A Cl atom occupying an O lattice site in monoclinic ZrO2 (P21/c) (defect charge -1, O site with CN = 3, host d(O–Zr) = 2.05–2.16 Å) was studied in r2SCAN meta-GGA (remark: such values missed their lab check, which had only other elements), where its initial-state Zr 3d binding-energy shift from the perfect crystal (one atom 2.4 Å from the defect's centre, the lower in value of 2 sorts there) equals -0.96 eV, its initial-state Zr 3d binding-energy shift from the perfect crystal (one atom 2.4 Å from the defect's centre, the higher in value of 2 sorts there) equals 0.00 eV, its initial-state Zr 3d binding-energy shift from the perfect crystal (one atom 2.6 Å from the defect's centre) equals 0.06 eV, its initial-state Zr 3d binding-energy shift from the perfect crystal (one atom 3.2 Å from the defect's centre) equals -0.10 eV, its initial-state Zr 3d binding-energy shift from the perfect crystal (one atom 3.3 Å from the defect's centre) equals -0.04 eV and its initial-state Zr 3d binding-energy shift from the perfect crystal (one atom 3.5 Å from the defect's centre) equals -0.26 eV.
Within r2SCAN meta-GGA, a Cu atom occupying a Hf lattice site in HfZrO4 (Pc) (defect with net charge -3 in the polar orthorhombic polymorph, (001) planes occupied alternately by hafnium and zirconium) (remark: such values missed their lab check, which had only other elements) is found to have an initial-state Zr 3d binding-energy shift from the perfect crystal (one atom 3.0 Å from the defect's centre) of -0.60 eV, an initial-state Zr 3d binding-energy shift from the perfect crystal (one atom 3.2 Å from the defect's centre) of -0.63 eV, an initial-state Hf 4f binding-energy shift from the perfect crystal (one atom 3.2 Å from the defect's centre) of -0.52 eV, an initial-state Hf 4f binding-energy shift from the perfect crystal (one atom 3.4 Å from the defect's centre) of -0.41 eV, an initial-state Zr 3d binding-energy shift from the perfect crystal (one atom 3.5 Å from the defect's centre) of -0.57 eV and an initial-state Hf 4f binding-energy shift from the perfect crystal (one atom 4.0 Å from the defect's centre) of -0.61 eV.
Interstitial H next to interstitial H in ZrSiO4 (I41/amd) (charge 0) was studied in r2SCAN meta-GGA (remark: such values missed their lab check, which had only other elements), where its initial-state Zr 3d binding-energy shift from the perfect crystal (one atom 2.2 Å from the defect's centre) equals 0.21 eV and its initial-state Zr 3d binding-energy shift from the perfect crystal (mean over 2 atoms 2.8 Å from the defect's centre) equals 0.11 eV.